In-Ga-O in the amorphous phase (In:Ga at. ratio 1:5), O atom (of a hydroxyl; neighbours Ga at 2.00 Å (which has 5 O), In at 2.17 Å (6 O), In at 2.43 Å (5 O); H at 0.981 Å; 0.98 Å from the defect) at an O vacancy holding two H (charge +2; as one H on metal and a hydroxyl; the missing O was bonded to 3 Ga; nearest metals Ga at 1.9 Å, Ga at 2.2 Å, Ga at 2.3 Å, In at 3.5 Å and Ga at 3.7 Å) by r2SCAN (remark: not checked against measurements; a learned potential made the glass; without the cell's charged background, about 0.2 eV higher per unit of positive charge; with the core hole its sign may differ) → O 1s XPS binding energy shift (initial-state approximation) referenced to the mean of all O sites in the defect-free film 0.95 eV, initial-state ΔBE(O 1s) vs. the same atom without the defect 1.87 eV
In-Zn-O in the amorphous phase (In:Zn at. ratio 5:1), O atom (of a hydroxyl; neighbours In at 2.28 Å (which has 6 O), In at 2.29 Å (6 O), In at 2.45 Å (6 O); H at 0.996 Å; 1.0 Å from the defect) at interstitial H (charge -1; as a hydroxyl; nearest metals In at 2.6 Å, In at 2.8 Å, In at 2.8 Å, In at 2.8 Å and In at 2.8 Å) by r2SCAN (remark: not checked against measurements; a learned potential made the glass; it may ionize in a larger cell; metals trap two of the electrons, and in HSE06 such forms are almost never as stable as charge +1; includes a lasting rearrangement of the glass; without the cell's charged background, about 0.2 eV higher per unit of positive charge; with the core hole its sign may differ) → O 1s XPS binding energy shift (initial-state approximation) referenced to the mean of all O sites in the defect-free film 0.68 eV, initial-state ΔBE(O 1s) vs. the same atom without the defect 1.09 eV